* uncovered (110) face of molybdenum, loss peak (mostly the C-H stretch of CH3 bonded to C; the lower in wavenumber of 2 such) in the infrared difference spectrum (after less before, reacting groups only, field normal to the surface, 20 cm-1 line width) of the step Et* → CH2=CH2* + H* (earlier: Et is adsorbed alone), 1.1 nm² supercell: r2SCAN+rVV10 (remark: such values missed their lab check in r2SCAN+rVV10; the product may have lower forms) band position (harmonic approximation) 2346 cm^-1
* a-InGaZnO (In:Ga:Zn = 2:1:3), Zn atom (bonded to 5 O; 3.28 Å from the defect) at an O vacancy holding one H (charge -1; as H on metal; the missing O was bonded to 2 In and 1 Ga; nearest metals In at 1.9 Å, Ga at 1.9 Å, In at 2.4 Å, Zn at 2.6 Å and Zn at 3.3 Å): HSE06 on r2SCAN geometries (remark: such values missed their lab check; a learned potential made the glass; it may ionize in a larger cell; metals trap two of the electrons, and in HSE06 such forms are almost never as stable as charge +1) C_Q (e²qQ/h) of ⁶⁷Zn -12.1 MHz
* amorphous In$_{2}$O$_{3}$, In atom (bonded to 4 O; 3.76 Å from the defect) at an O vacancy (charge +2; the missing O was bonded to 3 In; nearest metals In at 2.1 Å, In at 2.2 Å, In at 2.5 Å, In at 3.4 Å and In at 3.8 Å): r2SCAN (remark: not checked against measurements; a learned potential made the glass; without the cell's charged background, about 0.2 eV higher per unit of positive charge; with the core hole its sign may differ) In 1s binding energy shift without final-state effects, relative to the In average in the defect-free film -0.03 eV, initial-state In 1s core-level binding energy shift relative to the same atom in the defect-free structure 0.15 eV
* a-InZnO (In:Zn = 2:1), In atom (bonded to 6 O at 2.08 to 2.43 Å), quenched sample no. 4, free of defects: LAK on r2SCAN geometries (remark: such values missed their lab check, which had only other elements; a learned potential made the glass) indium-115 quadrupolar coupling C_Q -272 MHz
* near-interface V_Ga-H defect in an Al$_{2}$O$_{3}$/As-terminated In$_{0.5}$Ga$_{0.5}$As(001) stack, 5.4 Å below the upper Al$_{2}$O$_{3}$/As-terminated In$_{0.5}$Ga$_{0.5}$As(001) interface (interface 1), in the In$_{0.5}$Ga$_{0.5}$As: HISS (remark: one site in one model; a metastable level in HSE06; the same calculation in HSE06 missed its lab check) (-1/-2) charge transition level above the VBM of In$_{0.5}$Ga$_{0.5}$As 0.47 eV
* Sn on Ir's site in amorphous Ir45Ta55, mean over sites: RPBE on r2SCAN geometries (remark: not checked against measurements; a learned potential made the glass; only 2 sites gave a value) substitution energy with bulk Sn and bulk Ir as reference states 1.45 eV
* hydroxylated m-ZrO$_{2}$($\bar{1}$11) slab with 4.5 bridge-bonded OH per nm² of surface, N atom (in C4H13HfN2O; bonded to 2 C and Hf) of the adsorbed product of the step O-Hf(NMe2)3* + H2O → O-Hf(NMe2)2(OH)* + HNMe2 (earlier: Hf(NMe2)4 binds at O-H and loses NMe2 as HNMe2), adsorbed at an areal density of 0.75/nm²: HSE06 ΔSCF on r2SCAN+rVV10 geometries (remark: not checked against measurements; the product may have lower forms) N 1s binding energy shift relative to N bonded to 2 C and one Hf in gas-phase TDMAH -0.59 eV
* a-InGaZnO (In:Ga:Zn = 4:1:1), In atom (neighbours O at 2.04, 2.08, 2.15, 2.17 and 2.19 Å; nearest metal Ga at 2.99 Å; 4.38 Å from the defect) at an O vacancy with one H 3.5 Å away (charge 0; as H on metal; the missing O was bonded to 2 In, 1 Ga and 1 Zn; the metals nearest to the vacant site are Zn at 1.9 Å, In at 1.9 Å, Zn at 2.7 Å, In at 2.7 Å and In at 3.5 Å): HSE06 on r2SCAN geometries (remark: a learned potential made the glass; it may ionize in a larger cell; this form is never the stable one in HSE06) s-like net spin within the atom's PAW radius 0.002 electrons, p-orbital spin population in the atom's PAW sphere 0.001 electrons, on-site d spin population (PAW sphere) 0.000 electrons
* 6-cation-layer rutile (P42/mnm) TiO$_{2}$(110) slab in vacuum, bare 2×1 slab cell with 2 N on O sites and 1 vacant O site per 38 Å² cell, dopants in the outermost cation layer: r2SCAN+rVV10 (remark: not checked against measurements) mean cation CN of N 3, average N bond length 1.905 Å, mean QTAIM charge of N -1.31 e, shortest N–N distance 3.31 Å, closest N-to-O-vacancy distance 3.91 Å, avg. bond-vector change (far from dopants) 0.02 Å
* a-InZnO (In:Zn = 1:1), In atom (bonded to 6 O; 2.30 Å from the defect) at an O vacancy with one H 4.2 Å away (charge +1; as H on metal; the missing O was bonded to 3 In and 1 Zn; the metals nearest to the vacant site are In at 2.0 Å, In at 2.3 Å, In at 2.5 Å, Zn at 2.6 Å and Zn at 2.6 Å): r2SCAN (remark: such values missed their lab check, which had only other elements; a learned potential made the glass; the sign means little, as η is near 1) indium-115 quadrupolar coupling C_Q 152 MHz, quadrupolar asymmetry 0.97
* h-BN-like ZnO with 4.17% Ga and 2.08% compensating vacancies on the cation sublattice, constrained to be planar, σ = 0, single SQS configuration, Zn$_{45}$Ga$_{2}$O$_{48}$: LDA (remark: not checked against measurements) ΔE relative to wurtzite 106.7 meV per formula unit
* a-GaZnO (Ga:Zn = 2:1), Ga atom (bonded to 4 O at 1.81 to 1.96 Å) (the higher in coupling of 2 such), quenched sample no. 4, free of defects: LAK on r2SCAN geometries (remark: such values missed their lab check; a learned potential made the glass) ⁷¹Ga quadrupolar coupling constant C_Q 25.7 MHz